DFT results

| Compound | Space group | System | Functional | Remark | Surface formation energy [J/m^2] |
|---|---|---|---|---|---|
| RbHf2TaN4 | P-6m2 | (0001) surface | r²SCAN+rVV10 | may be polar | 1.92 |